## LaYAl2O6 in P3m1
DFT-PBEsol results
formation energy from the elements: -2.88 eV per atom

## Au2CuSn in P-6m2
DFT-PBE results
formation energy from the elements: 0.01 eV per atom

## ordered MnSe0.25Te0.75 in P-6m2
AM05 results
remark: not the ground state; doubtful: it includes the strain energy of another functional's geometry
formation energy from the elements: 0.00 eV per atom

## GeSb2Te4 in I-4m2
DFT (LDA) results
formation energy from the elements: 0.03 eV per atom
experiment: GeSb2Te4 (phase not stated): formation enthalpy -92 kJ/mol